CdInF3 (space group C2/m)
functional: r2SCAN+rVV10
exfoliation energy: 18.7 meV Å⁻²
energy cost per atom of exfoliating a layer: 44 meV per atom
ionization potential of the 2D sheet: 5.59 eV
χ (monolayer): 3.30 eV

monoclinic BaCF (space group C2/m), (20-1) face, F termination above C, from the bulk band edges
functional: HSE06
VBM depth below vacuum: 5.94 eV